Compound  Space group  Theory  E_surf [J m⁻²]
Ga2AsSe(211) slab  No. 123  PBEsol  0.5